DFT results

TiAlN2 (P3m1) by PET-OMat-S (machine-learned potential) → lowest optical phonon at the zone centre (negative if imaginary) 200.3 cm⁻¹
ordered InP0.5Sb0.5 (P3m1) by PET-OMAD-S (machine-learned potential) → lowest optical phonon at the zone centre (negative if imaginary) 37.03 cm⁻¹
ScAlO3 (R-3) by SevenNet-l3i5 (machine-learned potential) → lowest optical phonon at the zone centre (negative if imaginary) 219.7 cm⁻¹
Ti2N2O (Cc) by PBE → lowest optical phonon at the zone centre (negative if imaginary) 171.6 cm⁻¹
YSc2N3 (Immm) by PBEsol → lowest optical phonon at the zone centre (negative if imaginary) 161.4 cm⁻¹
Rb2ClI (P4/mmm) by revPBE+D3(BJ) → lowest optical phonon at the zone centre (negative if imaginary) 46.90 cm⁻¹
Ga2AlP2As (Cm) by SevenNet-0 (machine-learned potential) → lowest optical phonon at the zone centre (negative if imaginary) 90.30 cm⁻¹
Au3CuSn4 (C2/m) by MACE-MPA-0 (machine-learned potential) → lowest optical phonon at the zone centre (negative if imaginary) 33.32 cm⁻¹
AgCuIn4 (I422) by PET-OMAD-S (machine-learned potential) → lowest optical phonon at the zone centre (negative if imaginary) 59.32 cm⁻¹
ordered Hf0.8Zr0.2N (Immm) by PET-OMat-S (machine-learned potential) → lowest optical phonon at the zone centre (negative if imaginary) 96.30 cm⁻¹
Fe2CoNi2 (I4/mmm) by MACE-MPA-0 (machine-learned potential) → lowest optical phonon at the zone centre (negative if imaginary) 105.6 cm⁻¹
CsTlClI (P4mm) by PBEsol → lowest optical phonon at the zone centre (negative if imaginary) 20.74 cm⁻¹, mean electronic relative permittivity 3.844, long-wavelength refractive index (mean over directions) 1.961
InAlO3 (R3m) by PBE → lowest optical phonon at the zone centre (negative if imaginary) 175.7 cm⁻¹
BiSbSeTe2 (R3m) by PET-OMAD-S+D3(BJ) (machine-learned potential) → lowest optical phonon at the zone centre (negative if imaginary) 49.36 cm⁻¹
InGa3C3 (P-6m2) by PET-OMat-S (machine-learned potential) → lowest optical phonon at the zone centre (negative if imaginary) 76.73 cm⁻¹
TiCu2Al (P4mm) by PET-OMAD-S (machine-learned potential) → lowest optical phonon at the zone centre (negative if imaginary) 171.3 cm⁻¹